DFT (PBEsol) predicts that rhombohedral Sc₈As₃Te₃Se [R3̄m] has an electronic density of states near the Fermi level (within about 0.4 eV) of 0.524 states/eV per atom.
r2SCAN meta-GGA gives the point defect Sc_{Hf} (site 2 of 4) in rhombohedral Hf₇C₃ [R3̄m] (1 in 28) an electronic density of states near the Fermi level (within about 0.4 eV) of 0.543 states/eV per atom.
DFT-LDA gives the point defect Au_{Ag} in cubic LaPt₄Ag [F4̄3m] (1 in 4) an electronic density of states near the Fermi level (within about 0.4 eV) of 0.551 states/eV per atom.
rVV10 predicts that As substituting for Se (site 2 of 3) in ZrMoSe3Te [P3m1] (1 in 12) has an electronic density of states near the Fermi level (within about 0.4 eV) of 0.593 states/eV per atom.
AM05 gives tetragonal HfAgGe₂ [P4/nmm] an electronic density of states near the Fermi level (within about 0.4 eV) of 0.406 states/eV per atom.
HSE06 hybrid DFT predicts that the point defect Li_{In} (11-fold site) in trigonal Pt₂In₃ [P3̄m1] (1 in 18) has an electronic density of states near the Fermi level (within about 0.4 eV) of 0.214 states/eV per atom.
When MnSi (P213) is measured, the ordered moment is 0.4 μB (B20, for Mn, approximate, low-temperature helical phase). DFT (PBEsol) gives B20 MnSi an electronic density of states near the Fermi level (within about 0.4 eV) of 0.763 states/eV per atom, a spin polarization P close to the Fermi level of -20.92 % and a highest spin moment of any atom of 0.940 μ_B.
HISS predicts that the point defect Sb_{Ge} (site 3 of 4) in rhombohedral Ge₄C [R3̄m] (1 in 24) has an electronic density of states near the Fermi level (within about 0.4 eV) of 0.128 states/eV per atom.